{"formula": "α-AlF3(01-12), 5c site", "case": "ligand transfer F* + GeCl4 → Cl* + GeFCl3, which hands Cl to a top Al atom (originally bonded to 5 F), periodic surface cell, 1.92 nm² in area", "xc": "RPBE//r²SCAN+rVV10", "remark": "not checked against measurements; the ligand ends on another atom", "net reaction energy including product desorption, relative to the separated reactants [eV]": 0.51, "product desorption energy [eV]": -0.39}
{"formula": "pristine Mo(110) surface", "case": "reaction AlMe2* → AlMe* + Me* (further dissociation; following AlMe3 → AlMe2* + Me*; the grafted Al is bonded to three Mo of the surface), slab model with a 1.12 nm² lateral cell", "xc": "RPBE//r²SCAN+rVV10", "remark": "not checked against measurements", "reaction energy [eV]": -0.15, "ΔEr (product at best site found) [eV]": -0.55}
{"formula": "Cu(111) with its terrace covered by 1.1 Br per nm²", "case": "etch step *Cu + *Br → CuBr(g) (the Cu is an adatom, and takes Br from the terrace), periodic surface cell, 0.88 nm² in area", "xc": "r²SCAN+rVV10", "remark": "not checked against measurements", "ΔE_rxn (to separated products) [eV]": 2.92, "reaction energy excluding product desorption [eV]": 0.07, "product desorption energy [eV]": 2.85, "reaction energy to the adsorbed product in its lowest form found [eV]": -0.07, "E_des of the product from its lowest-energy adsorbed state found [eV]": 2.99}
{"formula": "amorphous SiO2 with 4.1 OH/nm²", "case": "reaction O-H* + O-AlMeCl* → (O)2AlCl* + CH4 (later ligand exchange; following O-H* + AlMe2Cl → O-AlMeCl* + CH4; the grafted Al is bonded to one O and one OH of the surface), slab model with a 1.45 nm² lateral cell", "xc": "ωB97M-V//r²SCAN+rVV10 with a CCSD(T) cluster correction", "remark": "not checked against measurements; one patch of a glass that a learned potential made", "reaction energy with products at infinite separation [eV]": 0.01, "surface reaction energy excluding product desorption [eV]": -0.24, "desorption energy of the gaseous product [eV]": 0.25}
{"formula": "elementary step CCHCH(O)CHCC* + * → CCHCH(O)CCC* + H* on Ru(10-11)", "xc": "RPBE//rev-vdW-DF2", "remark": "not checked against measurements", "reaction energy for separately adsorbed reactants and products [eV]": 0.30}
{"formula": "loss of one Cl atom from adsorbed CH3Cl to the surface, forming CH3* and Cl*, on Si-terminated TiSi2 (C54) (111)", "xc": "optB88-vdW//rev-vdW-DF2", "remark": "not checked against measurements", "reaction energy for separately adsorbed reactants and products [eV]": -1.24}
{"formula": "reaction W(N(CH3)2)2* → W(N(CH3)2)* + N(CH3)2* on Si-terminated tetragonal WSi2(112)", "xc": "RPBE//rev-vdW-DF2", "remark": "this method puts whole depositions too far uphill", "reaction energy for separately adsorbed reactants and products [eV]": -0.58}
{"formula": "amorphous Si3N4, surface groups: 4.3 NH2/nm² + 4.3 NH/nm²", "case": "reaction N-H* + Hf(MeCp)2Me(OMe) → N-Hf(MeCp)2Me* + MeOH (Hf(MeCp)2Me(OMe) = methoxo(methyl)bis(methylcyclopentadienyl)hafnium) at a full inhibitor layer of acetylacetone (enol) (bound by Hacac + NH2* → C5H7O2* + NH3; 3.4 per nm²), less one molecule per cell,, 1.16 nm² of surface per supercell", "xc": "rev-vdW-DF2//r²SCAN+rVV10", "remark": "not checked against measurements; its edge-sharing tetrahedra may be unusually reactive; one patch of a glass that a learned potential made; the slab has a lower form", "energy of the separated products relative to the separated reactants [eV]": 1.75}
{"formula": "decomposition of adsorbed CF3C(O)CCO to adsorbed CC(CF3)O and adsorbed CO on the Ir(211) surface", "xc": "RPBE//rev-vdW-DF2", "remark": "not checked against measurements", "reaction energy for separately adsorbed reactants and products [eV]": -1.33}
{"formula": "SiCl3CH3* → CH3* + SiCl3* on TiSi(210) (Si-term., b < c < a)", "xc": "RPBE//rev-vdW-DF2", "remark": "not checked against measurements", "reaction energy for separately adsorbed reactants and products [eV]": 0.09}
{"formula": "Ge-terminated Si(001)-(2×1), clean apart from the reaction site, with Ge as the top atomic layer", "case": "reaction SiH2Cl* → SiHCl* + H* (decomposition of an adsorbed fragment; the group's H moves to a surface Ge atom that is three or more bonds from its site, and its Si atom bonds to a surface Ge atom that is three or more bonds from its site) at the two atoms of one dimer (Ge-SiH2Cl and Ge-Cl), slab model with a 2.36 nm² lateral cell", "xc": "r²SCAN+rVV10", "remark": "not checked against measurements", "ΔEr (product at best site found) [eV]": -0.29}
{"formula": "m-ZrO2(-111) hydroxylated with 4.5 bridging OH nm⁻²", "case": "reaction RuCp2 → Ru(C5H5)* + C5H5* (RuCp2 = bis(cyclopentadienyl)ruthenium), 1.33 nm² of surface per supercell", "xc": "HSE06-D3(BJ)//r²SCAN+rVV10", "remark": "not checked against measurements", "reaction energy to the adsorbed products relative to the separated reactants (annealed surface) [eV]": 0.21}